First-principles data

SrMg2VF8 (Cmmm)
functional: r2SCAN+U and HSE06
frequency of the strongest IR mode: 495 1/cm
integrated intensity of the strongest infrared absorption band: 805 km/mol
total IR intensity: 3019 km/mol
ωLO,max: 622 1/cm

MnFe(BO3)2 (P-1)
functional: r2SCAN+U and HSE06
frequency of the strongest IR mode: 1253 1/cm
integrated intensity of the strongest infrared absorption band: 3103 km/mol
total IR intensity: 10744 km/mol
ωLO,max: 1409 1/cm

MnF4 (I4_1/a)
functional: r2SCAN+U and HSE06
frequency of the strongest IR mode: 494 1/cm
integrated intensity of the strongest infrared absorption band: 981 km/mol
total IR intensity: 1865 km/mol
ωLO,max: 789 1/cm

orthorhombic YF3 (Pnma)
functional: DFT (r2SCAN)
frequency of the strongest IR mode: 254 1/cm
integrated intensity of the strongest infrared absorption band: 265 km/mol
total IR intensity: 1283 km/mol
ωLO,max: 526 1/cm

Sr5Se4S (I4/mmm)
functional: r2SCAN+rVV10 and r2SCAN
frequency of the strongest IR mode: 148 1/cm
integrated intensity of the strongest infrared absorption band: 1111 km/mol
total IR intensity: 2264 km/mol
ωLO,max: 259 1/cm

SrTeSe2 (Pm)
functional: r2SCAN+rVV10 and r2SCAN
frequency of the strongest IR mode: 156 1/cm
integrated intensity of the strongest infrared absorption band: 256 km/mol
total IR intensity: 1236 km/mol
ωLO,max: 204 1/cm

OsSbSe (P2_1/c)
functional: DFT (r2SCAN)
frequency of the strongest IR mode: 199 1/cm
integrated intensity of the strongest infrared absorption band: 244 km/mol
total IR intensity: 1052 km/mol
ωLO,max: 285 1/cm

Mn(PO4)F (P-1)
functional: r2SCAN+U and HSE06
frequency of the strongest IR mode: 969 1/cm
integrated intensity of the strongest infrared absorption band: 2468 km/mol
total IR intensity: 9913 km/mol
ωLO,max: 1181 1/cm

MgZn2N2 (P-3m1)
functional: DFT (r2SCAN)
frequency of the strongest IR mode: 419 1/cm
integrated intensity of the strongest infrared absorption band: 2829 km/mol
total IR intensity: 4802 km/mol
ωLO,max: 611 1/cm

GeO2 (Ima2)
functional: DFT (r2SCAN)
frequency of the strongest IR mode: 852 1/cm
integrated intensity of the strongest infrared absorption band: 465 km/mol
total IR intensity: 1740 km/mol
ωLO,max: 1014 1/cm

RbAuI3 (C2/m)
functional: r2SCAN+rVV10 and r2SCAN
frequency of the strongest IR mode: 71 1/cm
integrated intensity of the strongest infrared absorption band: 30.1 km/mol
total IR intensity: 157 km/mol
ωLO,max: 195 1/cm

BiSb3Te6 (R3m)
functional: r2SCAN+rVV10 and r2SCAN
frequency of the strongest IR mode: 63 1/cm
integrated intensity of the strongest infrared absorption band: 7316 km/mol
total IR intensity: 8000 km/mol
ωLO,max: 171 1/cm

KGe3TaO9 (P-6c2)
functional: DFT (r2SCAN)
frequency of the strongest IR mode: 782 1/cm
integrated intensity of the strongest infrared absorption band: 3810 km/mol
total IR intensity: 11936 km/mol
ωLO,max: 934 1/cm

BaCaSn (Pnma)
functional: DFT (r2SCAN)
frequency of the strongest IR mode: 75 1/cm
integrated intensity of the strongest infrared absorption band: 143 km/mol
total IR intensity: 762 km/mol
ωLO,max: 178 1/cm

BaB2O4 (Pbcn)
functional: DFT (r2SCAN)
frequency of the strongest IR mode: 1388 1/cm
integrated intensity of the strongest infrared absorption band: 2763 km/mol
total IR intensity: 6125 km/mol
ωLO,max: 1560 1/cm

Ca2YNbO6 (P2_1/c)
functional: DFT (r2SCAN)
frequency of the strongest IR mode: 350 1/cm
integrated intensity of the strongest infrared absorption band: 1468 km/mol
total IR intensity: 12334 km/mol
ωLO,max: 726 1/cm

Mg3GeTe4 (I-42m)
functional: r2SCAN+rVV10 and r2SCAN
frequency of the strongest IR mode: 246 1/cm
integrated intensity of the strongest infrared absorption band: 568 km/mol
total IR intensity: 1972 km/mol
ωLO,max: 280 1/cm

(C4H10N2)(C6H6O2) (P-1)
functional: r2SCAN+rVV10 and r2SCAN
frequency of the strongest IR mode: 2509 1/cm
integrated intensity of the strongest infrared absorption band: 9912 km/mol
total IR intensity: 15000 km/mol
ωLO,max: 3445 1/cm

Li2PtO3 (C2/m)
functional: DFT (r2SCAN)
frequency of the strongest IR mode: 517 1/cm
integrated intensity of the strongest infrared absorption band: 560 km/mol
total IR intensity: 3622 km/mol
ωLO,max: 667 1/cm

Sr2ZnN2 (I4/mmm)
functional: DFT (r2SCAN)
frequency of the strongest IR mode: 662 1/cm
integrated intensity of the strongest infrared absorption band: 1921 km/mol
total IR intensity: 4056 km/mol
ωLO,max: 770 1/cm

spinel Si3N4
functional: DFT (r2SCAN)
frequency of the strongest IR mode: 612 1/cm
integrated intensity of the strongest infrared absorption band: 7180 km/mol
total IR intensity: 10482 km/mol
ωLO,max: 1054 1/cm

Tl2Zr3OF12 (R-3m)
functional: DFT (r2SCAN)
frequency of the strongest IR mode: 450 1/cm
integrated intensity of the strongest infrared absorption band: 1583 km/mol
total IR intensity: 7798 km/mol
ωLO,max: 673 1/cm

Mg2FeO4 (Cmmm)
functional: r2SCAN+U and HSE06
frequency of the strongest IR mode: 456 1/cm
integrated intensity of the strongest infrared absorption band: 1380 km/mol
total IR intensity: 4070 km/mol
ωLO,max: 741 1/cm

Li3FeF6 (Pna2_1)
functional: r2SCAN+U and HSE06
frequency of the strongest IR mode: 470 1/cm
integrated intensity of the strongest infrared absorption band: 262 km/mol
total IR intensity: 3280 km/mol
ωLO,max: 647 1/cm

Mg5VO6 (C2/m)
functional: r2SCAN+U and HSE06
frequency of the strongest IR mode: 408 1/cm
integrated intensity of the strongest infrared absorption band: 1654 km/mol
total IR intensity: 7059 km/mol
ωLO,max: 707 1/cm

Nd2US5 (Pnma)
functional: r2SCAN+U and PBEsol+U
frequency of the strongest IR mode: 180 1/cm
integrated intensity of the strongest infrared absorption band: 707 km/mol
total IR intensity: 4438 km/mol
ωLO,max: 337 1/cm

Na6ZnS4 (P6_3mc)
functional: DFT (r2SCAN)
frequency of the strongest IR mode: 206 1/cm
integrated intensity of the strongest infrared absorption band: 616 km/mol
total IR intensity: 2399 km/mol
ωLO,max: 327 1/cm

LiAuS (Fddd)
functional: DFT (r2SCAN)
frequency of the strongest IR mode: 273 1/cm
integrated intensity of the strongest infrared absorption band: 223 km/mol
total IR intensity: 877 km/mol
ωLO,max: 375 1/cm

KPO2NH (R-3)
functional: DFT (r2SCAN)
frequency of the strongest IR mode: 3298 1/cm
integrated intensity of the strongest infrared absorption band: 708 km/mol
total IR intensity: 3201 km/mol
ωLO,max: 3326 1/cm

α-AgCuPO4
functional: r2SCAN and HSE06
frequency of the strongest IR mode: 1020 1/cm
integrated intensity of the strongest infrared absorption band: 698 km/mol
total IR intensity: 4573 km/mol
ωLO,max: 1122 1/cm

Cd4Te3Se (Pmm2)
functional: r2SCAN+rVV10 and r2SCAN
frequency of the strongest IR mode: 143 1/cm
integrated intensity of the strongest infrared absorption band: 262 km/mol
total IR intensity: 1069 km/mol
ωLO,max: 188 1/cm

IrF3 (R-3c)
functional: DFT (r2SCAN)
frequency of the strongest IR mode: 543 1/cm
integrated intensity of the strongest infrared absorption band: 575 km/mol
total IR intensity: 914 km/mol
ωLO,max: 601 1/cm